Simulation summary

fluorite CaF2, point defect Cr_{i}
functional: DD-RSH-CAM
remark: a lower state may be missing; a further charge may be stable; this method missed its lab check
lower limit of the stable charge states: -4 e

InAl3As4 in P-43m, Re on In's site, an ordered alloy
functional: DD-RSH-CAM
lower limit of the stable charge states: -1 e

Al4Sb3As in P-43m, interstitial Ru, an ordered alloy
functional: HSE06 hybrid DFT
remark: a lower state may be missing; this method missed its lab check
lower limit of the stable charge states: 0.00 e